Simulation summary

[r2SCAN+rVV10] Ag2HgSnSe4 (I-42m, tetragonal): heat of formation = -0.26 eV atom⁻¹
[MACE-MPA-0 (machine-learned potential)] TiCrMo (Imma, orthorhombic): compression modulus = 179 GPa
[hybrid DFT (HSE06)] NbNi2Cu (I4/mmm) (remark: without LO-TO splitting): highest optical phonon frequency at Γ = 240 cm-1
[WC] Ru2HfGe2 (I4/mmm): mean density of states in a window of roughly ±0.2 eV centred on E_F = 0.362 states/eV per atom
[PBEsol+D3(BJ)] CsRbAu2Te2Se4 (C2, monoclinic): formation energy referenced to the C2/c phases of CsAuTeSe2 and RbAuTeSe2 = 3.486 meV per atom
[PET-OMat-S (machine-learned potential)] InAl4N2P3 (R3m): heat of formation = -0.51 eV atom⁻¹
[rev-vdW-DF2] BaIn2TeSe3 (C2, monoclinic), (100) in-plane biaxial strain of -1%: volume per atom = 33.3 Å3/atom
[PET-OMat-S (machine-learned potential)] Mg2ScZn (F-43m, cubic) (remark: without LO-TO splitting): highest optical phonon frequency at Γ = 271 cm-1
[GW (G0W0@r2SCAN)] SiC (P42/mnm): computed energy gap = 3.12 eV; vs experimental value: SiC (phase not stated): band gap = 3.26 eV
[DFT (r2SCAN)] Au2CuSn (R3m, rhombohedral): heat of formation = 0.00 eV atom⁻¹
[hybrid DFT (HSE06)] PdAl4Si (I41/amd, tetragonal) (remark: doubtful: it includes the strain energy of another functional's geometry): heat of formation = -0.38 eV atom⁻¹
[r2SCAN+rVV10] W2SnS5Te (Cm, monoclinic): volume per atom = 21.7 Å3/atom